Crystal & Space group & Case & Method & Remark & Result \\
\hline
ZnPdPtSc & I$\bar{4}$m2 & - & HSE06 & - & mean density of states in a window of roughly ±0.2 eV centred on E$_{F}$ 0.279 states/eV per atom; mean magnitude of the group velocity on the Fermi surface 7.591 10⁵ m/s \\
Ta2W2Mo & I4mm & - & TM & - & mean density of states in a window of roughly ±0.2 eV centred on E$_{F}$ 0.510 states/eV per atom \\
BaYNi2Si2 & P4mm & - & HSE06 & doubtful: it relaxed to a cell whose proportions differ from the given one's by over 8% & mean density of states in a window of roughly ±0.2 eV centred on E$_{F}$ 0.562 states/eV per atom; arithmetic mean of the Voigt and Reuss shear moduli 20.68 GPa; E$_{VRH}$ 50.08 GPa; elastic stiffness coefficient c$_{11}$ 123.9 GPa; elastic stiffness coefficient c$_{12}$ 20.19 GPa; elastic stiffness coefficient c$_{13}$ 25.65 GPa \\
GaYSi$_{2}$ & P4/mmm & with the lattice vectors of YGaAl$_{2}$ & HSE06 & - & mean density of states in a window of roughly ±0.2 eV centred on E$_{F}$ 0.371 states/eV per atom \\
Al$_{2}$NbC$_{2}$ & R$\bar{3}$m & - & OFR2 & - & mean density of states in a window of roughly ±0.2 eV centred on E$_{F}$ 0.262 states/eV per atom \\
SnNbHf & I4/mmm & - & N12 & - & mean density of states in a window of roughly ±0.2 eV centred on E$_{F}$ 0.525 states/eV per atom; arithmetic mean of the Voigt and Reuss shear moduli 46.75 GPa; E$_{VRH}$ 126.5 GPa; elastic stiffness coefficient c$_{11}$ 168.4 GPa; elastic stiffness coefficient c$_{12}$ 153.4 GPa; elastic stiffness coefficient c$_{13}$ 98.50 GPa \\
BiSc$_{4}$Sb$_{3}$ & Cmmm & - & r²SCAN+SOC & - & mean density of states in a window of roughly ±0.2 eV centred on E$_{F}$ 0.157 states/eV per atom \\
MgTiZr2C & P4/mmm & on the lattice of MgScZr2C & AM05 & - & mean density of states in a window of roughly ±0.2 eV centred on E$_{F}$ 0.618 states/eV per atom \\
CsCl-type ZnRh & - & with the lattice vectors of RhAl & PBEsol & - & mean density of states in a window of roughly ±0.2 eV centred on E$_{F}$ 0.778 states/eV per atom; mean magnitude of the group velocity on the Fermi surface 4.733 10⁵ m/s; unscreened plasma energy averaged over polarisation directions 7.143 eV; direction-averaged resistivity scaling figure of merit (ρ$_{0λ}$) 7.276 10⁻¹⁶ Ω m² \\
ZnRh$_{2}$Nb & I4/mmm & - & LDA & - & mean density of states in a window of roughly ±0.2 eV centred on E$_{F}$ 0.378 states/eV per atom; mean magnitude of the group velocity on the Fermi surface 5.572 10⁵ m/s \\
RuZr$_{2}$Si$_{2}$ & Immm & uniaxial [001] strain of +1% & LDA & - & mean density of states in a window of roughly ±0.2 eV centred on E$_{F}$ 0.585 states/eV per atom \\
IrErSi$_{3}$ & I4mm & - & PBEsol+U+SOC & - & mean density of states in a window of roughly ±0.2 eV centred on E$_{F}$ 0.449 states/eV per atom; highest spin moment of any atom 2.798 Bohr magnetons; magnitude of the largest atomic orbital magnetic moment 3.949 Bohr magnetons \\